Simulation summary

[HISS] BaYSe₂F (space group P4/mmm), (001) plane strained biaxially by -3%, remaining dimensions unchanged: computed smallest valence-to-conduction band gap at the same k-point = 3.075 eV
[PBEsol] GaAlNP (space group Pmn21): atomic volume = 15.1 Å^3/atom
[MGGAC] ErCoZn (space group Imma): N(E) within ~0.2 eV of E_F = 0.773 states/eV per atom, near-E_F spin polarization = -23.78 %, largest atomic spin magnetic moment = 2.851 μB
[HSE06+D3(BJ)] Pt₃S₄O₂ (space group R3): directional harmonic mean hole mass ⟨1/m_h*⟩⁻¹ = 0.749 m0, Hill shear modulus = 51.38 GPa, Young's modulus (Voigt–Reuss–Hill average) = 124.9 GPa, maximum zone-centre phonon frequency ω_max of the modelled cell = 470.8 cm⁻¹, E_mix (ref. PtO₂ and PtS₂, both P3̄m1) = 80.39 meV/atom, ν_VRH = 0.215
[PBEsol] Sr2PdAgP2 (space group P-6m2): atomic volume = 22.0 Å^3/atom
[HSE06] Pb2CdSnSe4 (space group R3m): computed smallest valence-to-conduction band gap at the same k-point = 0.658 eV
[Tersoff (force field)] SiGe (space group Pmma): energy relative to zinc blende = -1.65 meV/atom
[r2SCAN] Pb₄ZnS₃Se₂ (space group I4mm): directional harmonic mean hole mass ⟨1/m_h*⟩⁻¹ = 0.674 m0